{"formula": "low-cristobalite SiO2(101) with 4.9 F per nm²", "case": "ligand transfer F* + HCOOH → HCOO* + HF, which hands HCOO to a top Si atom (originally bonded to 3 O and 1 F), 1.63 nm² supercell", "xc": "transition-state theory on ωB97M-V//r2SCAN+rVV10", "remark": "r2SCAN+rVV10 missed its lab check on barriers; the products lie above the transition state", "log10 of the gas-surface reaction rate per open site in s⁻¹ at 1 Torr and 150 °C, gas phase as the initial state": -4.9, "log10 of the gas-surface reaction rate per open site in s⁻¹ at 1 Torr and 250 °C, gas phase as the initial state": -3.8, "log10 of the gas-surface reaction rate per open site in s⁻¹ at 1 Torr and 350 °C, gas phase as the initial state": -3.1, "log10 of the rate coefficient in s⁻¹ for crossing the activation barrier from the adsorbed state, 150 °C": 1.3, "log10 of the rate coefficient in s⁻¹ for crossing the activation barrier from the adsorbed state, 250 °C": 3.1, "log10 of the rate coefficient in s⁻¹ for crossing the activation barrier from the adsorbed state, 350 °C": 4.4}
{"formula": "Si(100) (2×1) surface with two H per dimer, one on each dimer atom", "case": "reaction Si-H* + SbCl3 → Si-SbCl2* + HCl (ligand exchange on a hydrogen-ended surface), 1.18 nm² supercell", "xc": "transition-state theory on HSE06-D3(BJ)//r2SCAN+rVV10", "remark": "not checked against measurements; a lower path may exist", "common logarithm of the barrier-crossing frequency per free site, in s⁻¹, from the gas at 1 Torr and 100 °C": -15.3, "common logarithm of the barrier-crossing frequency per free site, in s⁻¹, from the gas at 1 Torr and 200 °C": -11.7, "common logarithm of the barrier-crossing frequency per free site, in s⁻¹, from the gas at 1 Torr and 300 °C": -9.3, "common logarithm of the barrier-crossing frequency per free site, in s⁻¹, from the gas at 1 Torr and 400 °C": -7.6, "lg(k/s⁻¹), adsorbed state → TS, at 100 °C": -11.8, "lg(k/s⁻¹), adsorbed state → TS, at 200 °C": -6.6}
{"formula": "otherwise chlorine-covered germanium (001)-(2×1) surface", "case": "reaction BCl3(g) → BCl2* + Cl* (dissociative adsorption) at the two atoms of one dimer (bare Ge and bare Ge), 2.56 nm² supercell", "xc": "transition-state theory on r2SCAN+rVV10", "remark": "this method missed its lab check on barriers; a barrierless path may exist", "common logarithm of the barrier-crossing frequency per free site, in s⁻¹, from the gas at 1 Torr and 300 °C": 4.5, "common logarithm of the barrier-crossing frequency per free site, in s⁻¹, from the gas at 1 Torr and 400 °C": 4.1, "common logarithm of the barrier-crossing frequency per free site, in s⁻¹, from the gas at 1 Torr and 500 °C": 3.8, "lg(k/s⁻¹), adsorbed state → TS, at 300 °C": 10.9, "lg(k/s⁻¹), adsorbed state → TS, at 400 °C": 11.0, "lg(k/s⁻¹), adsorbed state → TS, at 500 °C": 11.1}
{"formula": "adsorbate-free GaP(110)", "case": "reaction H2O(g) → OH* + H* (dissociative adsorption; OH goes to the Ga atom and H to the P atom) at two bonded surface atoms (bare Ga and bare P), cell area 1.25 nm²", "xc": "transition-state theory on r2SCAN+rVV10", "remark": "this method missed its lab check on barriers", "common logarithm of the reaction rate in s⁻¹ per open site under 1 Torr of reactant gas at 400 °C": -0.3, "common logarithm of the reaction rate in s⁻¹ per open site under 1 Torr of reactant gas at 550 °C": 0.3, "common logarithm of the reaction rate in s⁻¹ per open site under 1 Torr of reactant gas at 700 °C": 0.7, "log10(kf/s⁻¹) at 400 °C starting from the adsorbed pre-reaction complex": 2.8, "log10(kf/s⁻¹) at 550 °C starting from the adsorbed pre-reaction complex": 4.7, "log10(kf/s⁻¹) at 700 °C starting from the adsorbed pre-reaction complex": 6.0}
{"formula": "α-AlF3(01-12) at its fivefold site", "case": "ligand transfer F* + SOCl2 → Cl* + SOFCl, which hands Cl to a top Al atom (originally bonded to 5 F), 1.92 nm² cell", "xc": "transition-state theory on rev-vdW-DF2//r2SCAN+rVV10", "remark": "r2SCAN+rVV10 missed its lab check on barriers; a higher saddle may lie on the way; a lower path may exist; the barrier may be largely the molecule's release from another site; the products lie above the transition state", "log10 of the gas-surface reaction rate per open site in s⁻¹ at 1 Torr and 250 °C, gas phase as the initial state": -1.8, "log10 of the gas-surface reaction rate per open site in s⁻¹ at 1 Torr and 350 °C, gas phase as the initial state": -1.4, "log10 of the rate coefficient in s⁻¹ for crossing the activation barrier from the adsorbed state, 150 °C": -3.8, "log10 of the rate coefficient in s⁻¹ for crossing the activation barrier from the adsorbed state, 250 °C": -0.5, "log10 of the rate coefficient in s⁻¹ for crossing the activation barrier from the adsorbed state, 350 °C": 1.7}
{"formula": "β-Si3N4(0001) surface with 6.0 NH2 groups and 6.0 NH groups per nm²", "case": "etch step (*N)2(*NH)TiF + HF(g) → (*N)2TiF2···*NH2 (HF adding across the Ti-N back bond (to *NH); Ti in place of the reacting Si atom), cell area 1.50 nm²", "xc": "transition-state theory on HSE06-D3(BJ)//r2SCAN+rVV10", "remark": "r2SCAN+rVV10 missed its lab check on barriers", "log10 of the elementary-step rate per free surface site in s⁻¹ from the gas at p = 1 Torr and T = 250 °C": 1.9, "log10 of the elementary-step rate per free surface site in s⁻¹ from the gas at p = 1 Torr and T = 600 °C": 2.3, "log₁₀[k(25 °C)/s⁻¹] for reaction from the adsorbed complex": 0.0, "log₁₀[k(250 °C)/s⁻¹] for reaction from the adsorbed complex": 5.5, "log₁₀[k(600 °C)/s⁻¹] for reaction from the adsorbed complex": 8.4}
{"formula": "ZnF2(110)", "case": "ligand transfer F* + SiCl3(CH3) → Cl* + SiFCl2(CH3), which hands Cl to a top Zn atom (originally bonded to 5 F), 1.65 nm² supercell", "xc": "transition-state theory on HSE06-D3(BJ)//r2SCAN+rVV10", "remark": "r2SCAN+rVV10 missed its lab check on barriers", "log10 of the gas-surface reaction rate per open site in s⁻¹ at 1 Torr and 150 °C, gas phase as the initial state": 1.3, "log10 of the gas-surface reaction rate per open site in s⁻¹ at 1 Torr and 250 °C, gas phase as the initial state": 1.1, "log10 of the gas-surface reaction rate per open site in s⁻¹ at 1 Torr and 350 °C, gas phase as the initial state": 1.0, "log10 of the rate coefficient in s⁻¹ for crossing the activation barrier from the adsorbed state, 150 °C": 2.5, "log10 of the rate coefficient in s⁻¹ for crossing the activation barrier from the adsorbed state, 250 °C": 4.3, "log10 of the rate coefficient in s⁻¹ for crossing the activation barrier from the adsorbed state, 350 °C": 5.5}
{"formula": "clean (110)-oriented GaAs surface", "case": "reaction AsH3(g) → AsH2* + H* (dissociative adsorption; AsH2 goes to the Al atom and H to the As atom) at two bonded surface atoms (bare Al and bare As), 1.35 nm² supercell", "xc": "transition-state theory on HSE06-D3(BJ)//r2SCAN+rVV10", "remark": "r2SCAN+rVV10 missed its lab check on barriers; a higher saddle may lie on the way", "common logarithm of the barrier-crossing frequency per free site, in s⁻¹, from the gas at 1 Torr and 400 °C": 1.3, "common logarithm of the barrier-crossing frequency per free site, in s⁻¹, from the gas at 1 Torr and 550 °C": 1.6, "common logarithm of the barrier-crossing frequency per free site, in s⁻¹, from the gas at 1 Torr and 700 °C": 1.9, "lg(k/s⁻¹), adsorbed state → TS, at 400 °C": 4.5, "lg(k/s⁻¹), adsorbed state → TS, at 550 °C": 6.0, "lg(k/s⁻¹), adsorbed state → TS, at 700 °C": 7.1}